First-principles data

According to HSE06, orthorhombic Ge3Se (#63) has a DOS within ~0.2 eV of EF of 0.368 states/eV per atom.
According to vdW-DF-cx, cubic RuIr3 intermetallic (#221) has a DOS within ~0.2 eV of EF of 0.928 states/eV per atom, an average band velocity magnitude at EF of 6.400 10⁵ m/s and a relative energy vs. the I4/mmm polymorph of -0.98 meV atom⁻¹.
According to OFR2, hexagonal palladium silicide Pd2Si3 (#194) has a DOS within ~0.2 eV of EF of 0.268 states/eV per atom.
At the LDA level, orthorhombic tantalum germanide Ta5Ge (#65) (same cell size and shape as Ta5Sn) shows a DOS within ~0.2 eV of EF of 0.789 states/eV per atom.
According to r2SCAN, Sc2PdAl3 (R-3m) has a DOS within ~0.2 eV of EF of 0.660 states/eV per atom.
According to LDA, orthorhombic Mo3Ni intermetallic (#65) has a DOS within ~0.2 eV of EF of 0.806 states/eV per atom and an average band velocity magnitude at EF of 4.726 10⁵ m/s.
At the LDA level, kotulskite (PdTe) shows a DOS within ~0.2 eV of EF of 0.495 states/eV per atom and an average band velocity magnitude at EF of 5.968 10⁵ m/s.
At the vdW-DF3-opt1 level, TaF4 (I4/mmm) (-3% biaxial strain in the (001) plane, other dimensions held) shows a DOS within ~0.2 eV of EF of 0.560 states/eV per atom, an E_strained − E_unstrained of 28.80 meV atom⁻¹ and a mean biaxial stress (tension positive) of -13.03 GPa.
At the LDA level, monoclinic Ba2N2H (#15) shows a DOS within ~0.2 eV of EF of 0.431 states/eV per atom.
According to HSE06, rutile-type RuO2 has a DOS within ~0.2 eV of EF of 0.190 states/eV per atom.
According to PBEsol, tetragonal Ta2W2Mo intermetallic (#107) has a DOS within ~0.2 eV of EF of 0.498 states/eV per atom, a Hill-averaged shear modulus GH of 110.4 GPa, an E_VRH of 291.3 GPa, a single-crystal elastic constant C11 of 450.9 GPa, a single-crystal elastic constant C12 of 174.2 GPa and a single-crystal elastic constant C13 of 182.7 GPa.
According to optB86b-vdW+SOC, cubic PtCo3 intermetallic (#221) has a DOS within ~0.2 eV of EF of 1.250 states/eV per atom, a maximum atom-resolved spin moment of 1.735 μ_B and a maximum on-site orbital magnetic moment (absolute value) of 0.085 μ_B.
At the PBEsol level, YFe2Ga2C (P4/mmm) shows a DOS within ~0.2 eV of EF of 0.602 states/eV per atom, a Hill-averaged shear modulus GH of 115.8 GPa, an E_VRH of 283.3 GPa, a single-crystal elastic constant C11 of 370.8 GPa, a single-crystal elastic constant C12 of 109.1 GPa and a single-crystal elastic constant C13 of 87.77 GPa.
According to r²SCAN+SOC, trigonal Nb2Ta4Mo3 intermetallic (#164) (same cell size and shape as Nb2W4Mo3) has a DOS within ~0.2 eV of EF of 0.852 states/eV per atom.
At the HSE06 level, orthorhombic Cd4SeTe3 (#65) shows a DOS within ~0.2 eV of EF of 0.310 states/eV per atom.
At the PBEsol+SOC level, tetragonal GdIr2Ga2 intermetallic (#139) (uniaxial [001] strain of +1%) shows a DOS within ~0.2 eV of EF of 0.580 states/eV per atom, a maximum atom-resolved spin moment of 6.761 μ_B and a maximum on-site orbital magnetic moment (absolute value) of 0.041 μ_B.
According to HSE06, rhombohedral lanthanum nickel aluminum germanide LaNiAl4Ge2 (#166) has a DOS within ~0.2 eV of EF of 0.171 states/eV per atom, a Hill-averaged shear modulus GH of 58.18 GPa, an E_VRH of 143.6 GPa, a single-crystal elastic constant C11 of 178.1 GPa, a single-crystal elastic constant C12 of 48.18 GPa and a single-crystal elastic constant C13 of 45.96 GPa.
At the PBEsol level, cubic MoZn3 intermetallic (#221) shows a DOS within ~0.2 eV of EF of 0.255 states/eV per atom and an average band velocity magnitude at EF of 5.152 10⁵ m/s.
At the HSE06 level, cubic ZrRuZnIn intermetallic (#216) (same cell size and shape as ZrCoZnIn) shows a DOS within ~0.2 eV of EF of 0.693 states/eV per atom and an average band velocity magnitude at EF of 3.790 10⁵ m/s.
At the PBEsol level, hexagonal MnNiGa intermetallic (#194) shows a DOS within ~0.2 eV of EF of 0.587 states/eV per atom, a spin polarization near EF of -30.28 % and a maximum atom-resolved spin moment of 2.934 μ_B.
According to rMS-RPBEl, cubic platinum antimonide PtSb2 (#225) has a DOS within ~0.2 eV of EF of 0.320 states/eV per atom.
According to LDA, hexagonal barium silver tin arsenide Ba2Ag2SnAs (#187) has a DOS within ~0.2 eV of EF of 0.553 states/eV per atom.
At the HSEsol level, tetragonal iron antimonide FeSb2 (#140) shows a DOS within ~0.2 eV of EF of 0.343 states/eV per atom, a spin polarization near EF of 17.46 % and a maximum atom-resolved spin moment of 3.124 μ_B.
At the HSE06 level, Y5SbBi4 (Immm) shows a DOS within ~0.2 eV of EF of 0.097 states/eV per atom.